DFT results

Q: What does GGA-PBEsol give for ZrTa3Pt2Ge4 [Cm] (remark: doubtful: the cell and its end members may not have kept one structure)?
A: The energy relative to the composition-weighted average of Zr2PtGe2 and Ta2PtGe2 in their C2/m forms is 11.57 meV atom⁻¹.